We ran ωB97M-V//r2SCAN+rVV10 on the reaction NH3(g) → NH2* + H* (dissociative adsorption) at two neighbouring top atoms (bare Si and bare Si) on 4H-polytype SiC(0001) otherwise covered by H (cell cross-section 0.98 nm² parallel to the surface) (remark: r2SCAN+rVV10 missed its lab check on barriers; a spin crossing wasn't calculated; its electronic state is in doubt) and found that its TS energy vs. separated reactants is -1.95 eV.
We ran r2SCAN+rVV10 on the reaction Mo(NtBu)2(NMe2)2 → Mo(NtBu)(NMe2)2* + NtBu* (Mo(NtBu)2(NMe2)2 = bis(tert-butylimido)bis(dimethylamido)molybdenum) at a full inhibitor layer of trimethoxy(propyl)silane (bound by Si(nPr)(OMe)3 → SiC5H13O2* + CH2O* + ½ H2; 2.0 per nm²) on clean Mo(110) surface (cell footprint 1.54 nm²) (remark: not checked against measurements; from a constrained structure, not a true saddle; its electronic state is in doubt) and found that its apparent activation energy relative to the separated reactants is 6.05 eV, its energy barrier with respect to the adsorbed state is 6.95 eV and its ΔE‡ shift of the TS level by the inhibitor (inhibited − uninhibited, best site on each) is 10.88 eV.
We ran r2SCAN on r2SCAN+rVV10 geometries on the reaction Si-O + H2O → Si-OH + H-O of one molecule with one Si-O bond in amorphous phase of HfSiO₄ (for one 1.65 Å Si–O bond chosen for a low-energy transition state, attacked Si bonded to 4 O, leaving O bonded to 1 Si and 2 Hf at 102° and 127° to that bond) (remark: barely checked against measurements; a learned potential made the glass; other bonds change too; probably about 0.2 eV too low, to judge by coupled cluster on molecules; the search is unsure in glasses with a metal; the highest of 2 saddles; the attacked bond doesn't fully break; a higher saddle may lie on the way) and found that its transition state energy ETS (referenced to the free gas and pristine glass) is -0.11 eV.
We ran optB88-vdW//r2SCAN+rVV10 on the reaction [C2F3O2]* + Ru(EtCp)2 → EtCp* + [C2F3O2]Ru(EtCp)* (Ru(EtCp)2 = bis(ethylcyclopentadienyl)ruthenium) at a full inhibitor layer of CF3COOH (bound by CF3COOH → C2O2F3* + ½ H2; 6.3 per nm²) on bare Ru(0001) (1.57 nm² cell) (remark: not checked against measurements; a structure isn't fully relaxed; a surface atom is drawn up, over an unknown barrier; from a constrained structure, not a true saddle; its electronic state is in doubt) and found that its apparent activation energy relative to the separated reactants is 8.50 eV and its energy barrier with respect to the adsorbed state is 9.58 eV.